{"formula": "amorphous InGaZnO4 with a low mass density of 5.53 g cm⁻³", "case": "O atom (bonded to 1 In, 1 Ga and 2 Zn; 3.89 Å from the defect) at an O vacancy (charge +2; the missing O was bonded to 3 In and 1 Zn; nearest metals In at 2.2 Å, In at 2.4 Å, In at 2.8 Å, In at 3.3 Å and Zn at 3.5 Å)", "xc": "r2SCAN meta-GGA", "remark": "such values missed their lab check; a learned potential made the glass; includes a lasting rearrangement of the glass", "¹⁷O quadrupolar coupling constant C_Q [MHz]": 4.09, "ηQ": 0.56}
{"formula": "ZrN", "sg": "Fm-3m", "case": "Zr migration by the vacancy mechanism, self-diffusion", "xc": "r2SCAN meta-GGA", "defect relaxation volume in the ground state [Å^3]": -3.1, "relaxation volume at the saddle point [Å^3]": 4.1}
{"formula": "SiH3(NMe2) adsorbed on hydroxylated bixbyite In2O3(111), with 3.4 bridging OH per nm²", "case": "coverage 0.56 per nm², intact", "xc": "r²SCAN+rVV10", "remark": "a bond of the surface opens", "shortest N(adsorbate)-In(surface) bond length [Å]": 2.28, "shortest H(adsorbate)-In(surface) bond length [Å]": 2.01, "shortest Si(adsorbate)-O(surface) bond length [Å]": 1.79, "largest Si-N bond length change, adsorbed minus free molecule [Å]": 0.237, "largest Si-H bond length change, adsorbed minus free molecule [Å]": 0.121, "largest C-N bond length change, adsorbed minus free molecule [Å]": 0.024}
{"formula": "BuSH adsorbed on dried amorphous SiO2, with strained, exposed Si and 1.4 free OH per nm²", "case": "coverage 0.69 per nm², intact", "xc": "r²SCAN+rVV10", "remark": "this method missed its lab check; one small patch, and a learned potential made the glass; the surface is metastable, as it has a lower form", "adsorption energy (negative if bound) [eV]": -1.19}
{"formula": "monoclinic HfO2", "sg": "P21/c", "case": "Si dopant on a Hf site, charge -2, no free-carrier scattering, averaged over directions", "xc": "PBEsol (partly with r²SCAN force constants) + T-matrix and Boltzmann transport", "remark": "the same calculation in r2SCAN missed its lab check on dopants that give free carriers; the defect's scattering is probably a little low; the host's anharmonic force constants fit less well than usual", "critical defect concentration for a 10% drop in κL at room temperature [cm^-3]": 4.9e+19, "critical defect concentration for a 50% drop in κL at room temperature [cm^-3]": 6.9e+20}
{"formula": "amorphous Ga2O3", "case": "O atom (bonded to 3 Ga; 1.68 Å from the defect) at an O vacancy (charge +2; the missing O was bonded to 3 Ga; nearest metals Ga at 2.0 Å, Ga at 2.1 Å, Ga at 2.7 Å, Ga at 3.0 Å and Ga at 3.0 Å)", "xc": "HSE06 on r²SCAN geometries", "remark": "such values missed their lab check; a learned potential made the glass; the sign means little, as η is near 1", "¹⁷O quadrupolar coupling constant C_Q [MHz]": -5.05}
{"formula": "aqueous cleavage of the Si-Si bond of SiH(OH)-SiH2 in the ring SiH(OH)(SiH2)4 (a cluster model of amorphous silicon) by water", "case": "3 further explicit waters, in pure water, direct path with no adduct", "xc": "ωB97M-V/SMD//B3LYP-D4", "remark": "this method missed its lab check", "gas-phase electronic energy component of the Gibbs free energy of activation at 25 °C [kJ/mol]": 81.0, "solvation contribution to the Gibbs free energy of activation (implicit solvent, 25 °C) [kJ/mol]": -46.9, "ZPE contribution to ΔG‡ at 25 °C [kJ/mol]": 4.4, "thermal enthalpy correction to ΔG‡ (excluding ZPE) at 25 °C [kJ/mol]": -2.1, "−TΔS‡ at 25 °C [kJ/mol]": 49.1}
{"formula": "Cl-covered Si(111) with one adatom bound to each topmost Si", "case": "etch step (*Si)3SiCl + MeOH(g) → (*Si)3Si(OCH3) + HCl(g) (MeOH replacing Cl), 1.15 nm² cell", "xc": "r²SCAN+rVV10", "remark": "so low a frequency is only rough", "lower limit of the transition-state imaginary vibrational frequency [1/cm]": 175}
{"formula": "the reaction SiI2OH* → SiI2* + OH* on Si-terminated tetragonal WSi2(112)", "xc": "r²SCAN+rVV10//rev-vdW-DF2", "remark": "not checked against measurements; a pose with a barely broken bond is lower", "ΔrE for separately adsorbed species [eV]": -0.30}
{"formula": "interstitial-type O defect near the boundary of non-crystalline HfO2 on non-crystalline In3GaZn2O8", "case": "5.9 Å into the amorphous HfO2 from interface 1, bonded to 2 Hf + 1 O at charge +2, bonded to 3 Hf at charge -2", "xc": "HSE06 hybrid DFT", "remark": "one site in one model; one charge is only metastable; this method missed its lab check", "+1/0 trap level above the valence band edge of amorphous In3GaZn2O8 [eV]": -1.47, "EC − Et (+1/0, a-In3GaZn2O8) [eV]": 3.73, "+1/0 trap level above the valence band edge of amorphous HfO2 [eV]": -1.00, "EC − Et (+1/0, a-HfO2) [eV]": 6.55}
{"formula": "amorphous mixed oxide of indium, gallium and zinc in the atomic proportions 2:1:1", "case": "O atom (bonded to 2 In, 1 Ga and 1 Zn at 1.88 to 2.29 Å), defect-free, quenched sample 2", "xc": "LAK on r²SCAN geometries", "remark": "such values missed their lab check; a learned potential made the glass", "¹⁷O quadrupolar coupling constant C_Q [MHz]": 2.72}
{"formula": "MgO", "sg": "Fm-3m", "case": "Ti on Mg's site, in its lowest form at each charge", "xc": "DD-r²SCAN", "remark": "not checked against measurements", "relaxation volume for q = +2, EF at the VBM [Å^3]": 2.9, "relaxation volume (charge state +2, electron reservoir at the CBM) [Å^3]": 23.6, "gradient of formation energy against tensile biaxial strain, (001) plane, charge +2, p-type limit (EF at VBM) [meV/%]": -45, "strain derivative of the defect formation energy under uniaxial tension along [110], charge state +2, Fermi level at the VBM [meV/%]": -21}